Task: estimate the DFT-PBEsol result for MgSb2 [I4122, #98] (remark: doubtful).
Answer: static ε_r 23.7

Q: What does DFT (LDA) give for Ba2AuP [Fm-3m, #225]?
A: The hole eff. mass (directional harmonic avg.) is 0.243 m0.

Q: What does MACE-MPA-0 (machine-learned potential) give for Ag2ZnGeTe4 [I-42m]?
A: The Voigt–Reuss–Hill shear modulus is 10.64 GPa, the Hill-averaged Young's modulus is 29.08 GPa, the elastic stiffness c11 is 42.23 GPa, the elastic stiffness c12 is 30.84 GPa, the elastic stiffness c13 is 32.70 GPa and the elastic stiffness c33 is 51.41 GPa.

Q: What does DFT-r2SCAN give for Cu2CdSnSeTe3 [Cm, #8] (+3% uniaxial strain along [010], other dimensions held)?
A: The mean NN distance is 2.574 Å, the shortest center-to-vertex distance in the Se coordination polyhedron is 2.473 Å and the maximum first-shell Se–neighbour separation r_max is 2.709 Å.

Task: estimate the DFT-r2SCAN result for cubic rhenium trioxide (+1% uniaxial strain along [111]).
Answer: a-axis lattice constant 3.750 Å, calculated density 7.375 g/cm^3, mean NN distance 1.875 Å, shortest center-to-vertex distance in the Re coordination polyhedron 1.875 Å, maximum first-shell Re–neighbour separation r_max 1.875 Å and average lateral strain -0.370 %
In the lab, unstrained ReO3 (Pm-3m) shows a density of 7.43 g/cm³. In the lab, unstrained ReO3 (ReO3 type, Pm-3m) shows a = 3.752 Å.

Q: What does PBEsol+D3(BJ) give for BaRaCaSeO6 [F-43m, #216] (on the lattice of BaRaCaTeO6)?
A: The lowest ω_opt(Γ) (< 0 if imaginary) is 94.21 cm-1, the average high-frequency dielectric constant is 4.270, the long-wavelength refractive index n_∞ averaged over polarisation directions is 2.066 and the birefringence n_∥ − n_⊥ relative to the optic axis is 0.000.

Q: What does LAK give for La4P3Se [I4/mmm, #139]?
A: The density of states within about 0.2 eV of the Fermi energy is 0.258 states/eV per atom.

Task: estimate the DD-r²SCANH result for Sr2CdSe2F2 [P-4m2, #115] (on the lattice of Ba2CdSe2F2).
Answer: computed band-gap energy 3.25 eV